formula & space group & functional & remark & result & observed \\
\hline
CaCl2-type RuO₂ & - & DFT-r2SCAN & - & density of states within about 0.4 eV of the Fermi level 0.605 states/eV per atom; highest zone-centre vibration of the computed cell 710.9 cm⁻¹ & - \\
cinnabar (HgS) & P3221 & TM & doubtful: it includes the strain energy of another functional's geometry & formation energy -0.19 eV/atom & formation enthalpy = -58.16 kJ/mol, or -0.3014 eV/atom (298 K, red form) \\